First-principles data

Calculations on a (0 1 0)-oriented Ga₂PSb surface (space group C2/m, No. 12) (7.3 Å thick film) with OFR2 (remark: doubtful: it includes the strain energy of another functional's geometry) yield a surface formation energy of 0.59 J/m^2.
Calculations on a (1 1 0)-oriented Pt₅V₄Nb surface (space group P4/mmm, No. 123) (7.6 Å thick film) with DFT-r2SCAN yield a surface formation energy of 2.75 J/m^2.
Calculations on a (1 1 0)-oriented SnAu surface (space group P4/mmm, No. 123) (14.6 Å thick film) with PBEsol+D3(BJ) (remark: doubtful: it includes the strain energy of another functional's geometry) yield a surface formation energy of 1.02 J/m^2.
Calculations on the (110) surface of ScHfP2 (space group I41/amd) (5.5 Å film) with DFT-r2SCAN yield a surface formation energy of 1.78 J/m^2.
With mBEEF, we obtain for a (1 1 0)-oriented ZnNi₂V surface (space group P4/mmm, No. 123) (3.6 Å thick film) (remark: doubtful: it includes the strain energy of another functional's geometry) a surface formation energy of 2.19 J/m^2.
With TM, we obtain for a (0 1 0)-oriented AlAg₂ surface (space group P2₁/m, No. 11) (7.5 Å thick film) (remark: doubtful: it includes the strain energy of another functional's geometry) a surface formation energy of 1.36 J/m^2.
With DFT-r2SCAN, we obtain for a (1 1 0)-oriented Co₈Si surface (space group I4/mmm, No. 139) (10.4 Å thick film) a surface formation energy of 2.48 J/m^2.
Calculations on a (0 1 0)-oriented ThCsS₂F surface (space group P2₁/m, No. 11) (8.4 Å thick film) with DFT-HSE06 yield a surface formation energy of 0.59 J/m^2.
With DFT-r2SCAN, we obtain for a (112̄0)-oriented Ga₂Mg₂Ca₂Sr surface (space group R3̄m, No. 166) (4.8 Å thick film) a surface formation energy of 0.66 J/m^2.
Calculations on a (1 0 0)-oriented InNa₄Br₅ surface (space group I4/m, No. 87) (14.4 Å thick film) with DFT-r2SCAN yield a surface formation energy of 0.18 J/m^2.
Calculations on the (110) surface of Sc3AgIn2 (space group P4/mmm) (9.5 Å film) with HISS (remark: doubtful: it includes the strain energy of another functional's geometry) yield a surface formation energy of 1.15 J/m^2.
Calculations on a (1 1 0)-oriented InPd₂Mg₃ surface (space group P4/mmm, No. 123) (6.6 Å thick film) with MACE-MPA-0 (machine-learned potential) yield a surface formation energy of 0.86 J/m^2.
Calculations on a (1 0 0)-oriented NiFeZrSi₂ surface (space group I4̄m2, No. 119) (7.4 Å thick film) with DFT-r2SCAN yield a surface formation energy of 2.67 J/m^2.
Calculations on a (0 0 1)-oriented EuH₂ surface (space group Pnma, No. 62) (3.5 Å thick film) with MACE-MPA-0+D3(BJ) (machine-learned potential) yield a surface formation energy of 0.90 J/m^2.
Calculations on a (0 0 1)-oriented V₂Ti₃N₄ surface (space group C2/m, No. 12) (6.2 Å thick film) with BEEF-vdW (remark: doubtful: it includes the strain energy of another functional's geometry) yield a surface formation energy of 2.35 J/m^2.
With DFT (LDA), we obtain for a (1 0 0)-oriented CuHfGe₂ surface (space group P4/nmm, No. 129) (3.8 Å thick film) (remark: doubtful: it includes the strain energy of another functional's geometry) a surface formation energy of 1.66 J/m^2.